Calculated properties

Formula; Space group; Method; Result
BaSrZnP2; Cmc21; SevenNet-l3i5 (machine-learned potential); incompressibility 45 GPa
monoclinic ordered LaInSe₀.₅S₂.₅; Cm, No. 8; PET-OMat-S+D3(BJ) (machine-learned potential); "isotropic shear modulus μ (Hill approximation) 14.26 GPa; Young's modulus E in the Hill approximation 38.40 GPa; Poisson's ratio (Voigt–Reuss–Hill average) 0.346"
monoclinic CoTi₂S₄; C2/m, No. 12; optB88-vdW; N(E) within ~0.2 eV of EF 0.586 states/eV per atom
SnGeSe4; P-42c; DFT (r2SCAN); incompressibility 24 GPa